Simulation summary

the ligand substitution [Ga(H2PO4)(H2O)5]²⁺ + H2PO4⁻ ⇄ [Ga(H2PO4)2(H2O)4]⁺ + H2O in aqueous medium (ligand, in any protonation state: phosphate) was studied in r²SCAN-D4/SMD//B3LYP-D4 with no outer waters (remark: the same calculation in ωB97M-V/SMD missed its lab check; the method's mean absolute error on like measurements is 8.8 log units), where its log10 K_assoc at T = 25 °C equals 11.1. [Ga(C2O4)(H2O)4]^+ + C2O4^2- = [Ga(C2O4)2(H2O)2]^- + 2 H2O (aqueous) (ligand, in any protonation state: oxalate) was studied in PBE0-D3(BJ)/SMD//B3LYP-D4 with 12 explicit outer waters (remark: the same calculation in ωB97M-V/SMD missed its lab check; the method's mean absolute error on like measurements is 2.2 log units), where its log10 K_assoc at T = 25 °C equals 6.1.